Simulation summary

At the PBEsol on HSE06 geometries level, As on Ga's site next to Ga on As's site in zinc-blende GaAs [F-43m] (charge +1, spin 1/2, about Cs symmetry, nucleus: As with 3 As at 2.47 Å and 1 Ga at 2.52 Å, part of the defect, 2.52 Å from the atom with the most spin) (remark: probably depends on the cell's size; sensitive to the k-mesh; the isotropic part lacks core polarization; in a test radical the isotropic part was over 25% off the all-electron value) shows an A_iso(⁷⁵As) of -23.0 MHz and a ⁷⁵As anisotropic hyperfine constant b (A∥ = a + 2b) of 0.25 MHz. At the PBEsol on HSE06 geometries level, the As-Zr pair (AsSi–ZrSi) in alpha-quartz silica (charge 0, spin 1/2, about C1 symmetry, nucleus: As with 4 O at 1.72 to 1.86 Å, part of the defect and with the most spin) (remark: this charge is never the stable one; the isotropic part lacks core polarization; in a test radical the isotropic part was over 25% off the all-electron value) shows an A_iso(⁷⁵As) of 3760 MHz and a ⁷⁵As anisotropic hyperfine constant b (A∥ = a + 2b) of 85.7 MHz.